Task: estimate the PBEsol result for the (101) surface of CoPtSi4 (cobalt platinum silicide) [P4/mmm] (6.4 Å film).
Answer: surface energy 1.19 J/m2

Task: estimate the revPBE+D3(BJ) result for InGa3Al2As6 (indium gallium aluminum arsenide) [Pm].
Answer: mean electron mass 0.05 m_e

Q: What does PBE give for the (110) surface of Sn [Fm-3m] (6.8 Å film)?
A: The density of states within about 0.2 eV of the Fermi level is 0.431 states/eV per atom.

Q: What does PBEsol give for antimony substituting for germanium (Sb(Ge)) in PtPdGeSi [P2_1/m] (1 in 8)?
A: The density of states within about 0.4 eV of the Fermi level is 0.288 states/eV per atom.

Q: What does PBE give for sulfur substituting for chlorine (S(Cl)) (13-fold site) in ordered Ba0.5Ca0.5FCl [P4mm] (25% S)?
A: The net spin moment of the cell is 1 μB and the largest spin moment on one atom is 0.374 μB.

Q: What does PBE give for the (110) surface of intermetallic MgHg2 [I4/mmm] (11.1 Å film)?
A: The surface energy is 0.27 J/m2.

Task: estimate the vdW-DF result for LaNbO4 [I41/a].
Answer: energy of formation -3.38 eV/atom

Task: estimate the r2SCAN result for the (100) surface of intermetallic Ca2Au2Pb [P4/mbm] (7.9 Å film).
Answer: work function 3.19 eV

Task: estimate the PBEsol result for the (110) surface of ordered Ge0.5Si0.5O2 [C222_1] (15.0 Å film).
Answer: surface energy 0.97 J/m2

Q: What does LDA give for the (0001) surface of intermetallic CoNi3 [P6_3/mmc] (4.0 Å film)?
A: The net moment is 0.90 μB/atom.

Q: What does PBEsol give for the (110) surface of rock-salt BaTe [Fm-3m] (22.6 Å film)?
A: The ionization energy is 4.00 eV.
Measurements on BaTe (cubic, Fm-3m) find an ionisation energy of 4.8 eV (298 K, photoelectric threshold).

Task: estimate the r2SCAN+D3(BJ) result for scandium substituting for strontium (Sc(Sr)) in SrCeO3 (strontium cerium oxide) [P3m1] (1 in 6) (remark: doubtful: the moment doesn't fit the electron count, so bands are partly filled on this k-mesh).
Answer: calculated widest gap near the Fermi level 2.193 eV and calculated gap between filled and empty levels 0.040 eV

Task: estimate the PBE+U result for the (010) surface of ordered Zr0.5Ti0.5O2 [P2_1/m] (5.8 Å film).
Answer: electron affinity 3.12 eV

Task: estimate the LDA result for neutral oxygen in an interstitial position (O(i)) in GaAl2N3 (gallium aluminum nitride) [Cm] (36-atom cell, from the pure elements) (remark: doubtful: it includes the strain energy of another functional's geometry).
Answer: defect formation energy 0.57 eV

Q: What does PBE give for the (010) surface of intermetallic PtCuAl [Ima2] (13.1 Å film)?
A: The surface energy is 1.09 J/m2.

Task: estimate the PBE result for the (10-10) surface of VMoN2 (vanadium molybdenum nitride) [P-3m1] (4.9 Å film).
Answer: density of states within about 0.2 eV of the Fermi level 0.566 states/eV per atom